DFT results

Within WC, rutile VO2 (P42/mnm) (spins up-up-down-down) is found to have a magnetic moment of 0.00 Bohr magnetons per atom.

Mn6ZnSn (Pm) (at 8 GPa) was studied in HSE06 (remark: doubtful: the cells may be in different spin or electronic states, so their differences needn't come from the stated change), where its magnetic moment equals 0.00 Bohr magnetons per atom.

tetragonal K3NiO2 (P42/mnm) was studied in PBEsol, where its magnetic moment equals 0.17 Bohr magnetons per atom.

tetragonal Co3Al4 (I4/mmm) was studied in PBEsol, where its magnetic moment equals 0.33 Bohr magnetons per atom.

hexagonal LaFe2Ga (P63/mmc) was studied in HSE06, where its magnetic moment equals 1.15 Bohr magnetons per atom.

Within HSE06, NiSbO2 (C2221) (spins alternating (100) planes) is found to have a magnetic moment of 0.00 Bohr magnetons per atom.

monoclinic TiVPtS6 (Cm) ((010) in-plane biaxial strain of -3%, no out-of-plane cell relaxation) was studied in rev-vdW-DF2, where its magnetic moment equals 0.11 Bohr magnetons per atom.

Within mBEEF, trigonal Er2CCl2 (P-3m1) is found to have a magnetic moment of 1.20 Bohr magnetons per atom.

tetragonal MgVIr4Ga2 (P4/mmm) was studied in LDA, where its magnetic moment equals 0.12 Bohr magnetons per atom.

Within HSE06, tetragonal Co5PtNi2 (I4/mmm) is found to have a magnetic moment of 1.48 Bohr magnetons per atom.

trigonal CeZrSbO6 (P312) was studied in PBEsol, where its magnetic moment equals 0.10 Bohr magnetons per atom.

Within PBEsol, tetragonal RhCo3Ni2Ga6 (I4/mmm) (remark: doubtful) is found to have a magnetic moment of 0.12 Bohr magnetons per atom.